DFT results

At the LDA level, zinc blende Al0.75Sc0.25N with Ge on 6.25% of the cation sites and compensating vacancies on 2.08% of the cation sites (stress-free, one quasi-random Al32Sc12Ge3N48 cell) (remark: not checked against measurements) shows a relative energy (wurtzite phase = 0) of 97.4 meV per formula unit.
At the PBEsol level, the zinc blende phase of GaN with 2.08% of the cations and 2.08% of the N atoms removed to form compensating vacancies (relaxed lattice, Ga47N47 simulation cell) (remark: not checked against measurements; a structure wasn't relaxed in its final electronic state; sensitive to the k-mesh or electronic state) shows a relative energy (wurtzite phase = 0) of 17.2 meV per formula unit.
At the HSE06 on r2SCAN+rVV10 geometries level, zinc blende GaN with Li on 4.17% of the cation sites and Zr on 8.33% of the cation sites (stress-free, one quasi-random Ga42Zr4Li2N48 cell) (remark: not checked against measurements) shows a relative energy (wurtzite phase = 0) of 56.2 meV per formula unit.
At the r2SCAN+rVV10 level, NaCl-type Al0.67Sc0.33N with B substituting 4.17% of the cations (relaxed lattice parameters and positions (zero stress), one Al30Sc16B2N48 SQS, no configurational averaging) (remark: this method missed its lab check) shows a relative energy (wurtzite phase = 0) of 112.0 meV per formula unit.
According to r2SCAN, zinc-blende-type GaN alloyed with Li and Nb at cation fractions of 8.33% and 8.33%, respectively (relaxed lattice parameters and positions (zero stress), one Ga40Li4Nb4N48 SQS, no configurational averaging) (remark: not checked against measurements) has a relative energy (wurtzite phase = 0) of -19.4 meV per formula unit.
According to r2SCAN+rVV10, B3 (zinc blende) GaN substitutionally doped with 2.08 cation% Zn and 2.08 anion% O (relaxed lattice parameters and positions (zero stress), one Ga47ZnN47O SQS, no configurational averaging) (remark: not checked against measurements) has a relative energy (wurtzite phase = 0) of 13.9 meV per formula unit.
According to LDA, zinc blende GaN with Nd on 16.7% of the cation sites (stress-free, one quasi-random Ga40Nd8N48 cell) (remark: not checked against measurements) has a relative energy (wurtzite phase = 0) of 39.6 meV per formula unit.
At the r2SCAN+rVV10 level, gallium-doped zinc blende Al0.83Sc0.17N, 16.7 at.% on the cation sublattice (relaxed lattice parameters and positions (zero stress), one Al32Sc8Ga8N48 SQS, no configurational averaging) (remark: not checked against measurements) shows a relative energy (wurtzite phase = 0) of 66.5 meV per formula unit.
According to r2SCAN, zinc blende GaN with Mg on 8.33% of the cation sites and Nb on 4.17% of the cation sites (stress-free, one quasi-random Ga42Mg4Nb2N48 cell) (remark: not checked against measurements) has a relative energy (wurtzite phase = 0) of 54.6 meV per formula unit.
According to r2SCAN, dysprosium-doped zinc blende GaN, 16.7 at.% on the cation sublattice (relaxed lattice parameters and positions (zero stress), one Ga40Dy8N48 SQS, no configurational averaging) (remark: not checked against measurements) has a relative energy (wurtzite phase = 0) of 45.0 meV per formula unit.
According to HSE06 on r2SCAN+rVV10 geometries, layered hexagonal phase of Al0.67Sc0.33N with a boron cation fraction of 16.7%, constrained to stay flat (relaxed lattice parameters and positions (zero stress), one Al24Sc16B8N48 SQS, no configurational averaging) (remark: not checked against measurements) has a relative energy (wurtzite phase = 0) of 193.7 meV per formula unit.
At the r2SCAN+rVV10 level, layered hexagonal phase of GaN with a boron cation fraction of 6.25%, constrained to stay flat (relaxed lattice parameters and positions (zero stress), one Ga45B3N48 SQS, no configurational averaging) (remark: not checked against measurements) shows a relative energy (wurtzite phase = 0) of 454.1 meV per formula unit.
According to LDA, h-BN-like Zn0.67Mg0.33O with 2.08% Ge and 2.08% compensating vacancies on the cation sublattice, constrained to be planar (relaxed lattice parameters and positions (zero stress), one Zn30Mg16GeO48 SQS, no configurational averaging) (remark: not checked against measurements) has a relative energy (wurtzite phase = 0) of 28.1 meV per formula unit.
According to r2SCAN+rVV10, NaCl-type GaN with In substituting 16.7% of the cations (relaxed lattice parameters and positions (zero stress), one Ga40In8N48 SQS, no configurational averaging) (remark: this method missed its lab check) has a relative energy (wurtzite phase = 0) of 821.4 meV per formula unit.
According to HSE06 on r2SCAN+rVV10 geometries, zinc-blende-type AlN alloyed with Ca and Ti at cation fractions of 4.17% and 4.17%, respectively (relaxed lattice parameters and positions (zero stress), one Al44Ca2Ti2N48 SQS, no configurational averaging) (remark: not checked against measurements) has a relative energy (wurtzite phase = 0) of 72.9 meV per formula unit.
At the HSE06 on r2SCAN+rVV10 geometries level, antimony-doped zinc blende GaN, 8.33 at.% on the cation sublattice (relaxed lattice parameters and positions (zero stress), one Ga44Sb4N48 SQS, no configurational averaging) (remark: not checked against measurements) shows a relative energy (wurtzite phase = 0) of 26.3 meV per formula unit.
At the r2SCAN level, NaCl-type GaN with Sc substituting 33.3% of the cations (relaxed lattice parameters and positions (zero stress), one Ga32Sc16N48 SQS, no configurational averaging) (remark: the same calculation in r2SCAN+rVV10 missed its lab check) shows a relative energy (wurtzite phase = 0) of 382.1 meV per formula unit.
According to LDA, NaCl-type Ga0.75Sc0.25N with Y substituting 8.33% of the cations (relaxed lattice parameters and positions (zero stress), one Ga32Sc12Y4N48 SQS, no configurational averaging) (remark: the same calculation in r2SCAN+rVV10 missed its lab check) has a relative energy (wurtzite phase = 0) of 359.0 meV per formula unit.
According to PBEsol, cubic (B1) Al0.67Sc0.33N with 2.08% cation-site Ca and 2.08% anion-site O substitution (relaxed lattice parameters and positions (zero stress), one Al31Sc16CaN47O SQS, no configurational averaging) (remark: the same calculation in r2SCAN+rVV10 missed its lab check) has a relative energy (wurtzite phase = 0) of 41.0 meV per formula unit.
At the r2SCAN+rVV10 level, layered hexagonal phase of AlN with a lutetium cation fraction of 16.7%, constrained to stay flat (relaxed lattice parameters and positions (zero stress), one Al40Lu8N48 SQS, no configurational averaging) (remark: not checked against measurements) shows a relative energy (wurtzite phase = 0) of 203.2 meV per formula unit.
At the r2SCAN+rVV10 level, GaN in the flat-layer P6_3/mmc-type hexagonal structure (planarity imposed), with Zn on 4.17% and Ta on 2.08% of cation sites (relaxed lattice parameters and positions (zero stress), one Ga45Zn2TaN48 SQS, no configurational averaging) (remark: not checked against measurements) shows a relative energy (wurtzite phase = 0) of 443.6 meV per formula unit.
According to r2SCAN, layered hexagonal phase of GaN with a lutetium cation fraction of 25%, constrained to stay flat (relaxed lattice parameters and positions (zero stress), one Ga36Lu12N48 SQS, no configurational averaging) (remark: not checked against measurements) has a relative energy (wurtzite phase = 0) of 306.7 meV per formula unit.
At the r2SCAN level, NaCl-type Ga0.75Sc0.25N with Lu substituting 2.08% of the cations (relaxed lattice parameters and positions (zero stress), one Ga35Sc12LuN48 SQS, no configurational averaging) (remark: the same calculation in r2SCAN+rVV10 missed its lab check) shows a relative energy (wurtzite phase = 0) of 507.1 meV per formula unit.
According to LDA, layered hexagonal (held flat) AlN with Sc on 16.7% of the cation sites, with the dopants confined to every second basal plane (stress-free, Al40Sc8N48 cell) (remark: not checked against measurements) has a relative energy (wurtzite phase = 0) of 107.4 meV per formula unit.
According to r2SCAN, layered hexagonal (held flat) Al0.75Sc0.25N with Mg on 18.8% of the cation sites and compensating vacancies on 6.25% of the N sites (stress-free, one quasi-random Al27Sc12Mg9N45 cell) (remark: not checked against measurements) has a relative energy (wurtzite phase = 0) of -3.9 meV per formula unit.
According to r2SCAN, GaN in the flat-layer P6_3/mmc-type hexagonal structure (planarity imposed), with Ca on 16.7% and Hf on 16.7% of cation sites (relaxed lattice parameters and positions (zero stress), one Ga32Ca8Hf8N48 SQS, no configurational averaging) (remark: not checked against measurements) has a relative energy (wurtzite phase = 0) of 249.3 meV per formula unit.
According to r2SCAN+rVV10, NaCl-type Al0.75Sc0.25N with Lu substituting 12.5% of the cations (relaxed lattice parameters and positions (zero stress), one Al30Sc12Lu6N48 SQS, no configurational averaging) (remark: this method missed its lab check) has a relative energy (wurtzite phase = 0) of 143.7 meV per formula unit.
According to LDA, layered hexagonal phase of Al0.83Sc0.17N with a lutetium cation fraction of 2.08%, constrained to stay flat (relaxed lattice parameters and positions (zero stress), one Al39Sc8LuN48 SQS, no configurational averaging) (remark: not checked against measurements) has a relative energy (wurtzite phase = 0) of 97.0 meV per formula unit.
According to PBEsol, zinc blende AlN with Ge on 6.25% of the cation sites and compensating vacancies on 2.08% of the cation sites (stress-free, one quasi-random Al44Ge3N48 cell) (remark: not checked against measurements) has a relative energy (wurtzite phase = 0) of 45.9 meV per formula unit.
According to HSE06 on r2SCAN+rVV10 geometries, zinc-blende-type AlN alloyed with Ca and Ti at cation fractions of 16.7% and 16.7%, respectively (relaxed lattice parameters and positions (zero stress), one Al32Ca8Ti8N48 SQS, no configurational averaging) (remark: not checked against measurements) has a relative energy (wurtzite phase = 0) of 80.6 meV per formula unit.
According to LDA, Zn-doped Al0.75Sc0.25N in the planar-constrained layered hexagonal phase (12.5% cation substitution, compensating vacancies at 4.17% of N sites) (relaxed lattice parameters and positions (zero stress), one Al30Sc12Zn6N46 SQS, no configurational averaging) (remark: not checked against measurements) has a relative energy (wurtzite phase = 0) of 41.2 meV per formula unit.
At the r2SCAN level, AlN in the flat-layer P6_3/mmc-type hexagonal structure (planarity imposed), with Mg on 33.3% and V on 16.7% of cation sites (relaxed lattice parameters and positions (zero stress), one Al24Mg16V8N48 SQS, no configurational averaging) (remark: not checked against measurements) shows a relative energy (wurtzite phase = 0) of 44.3 meV per formula unit.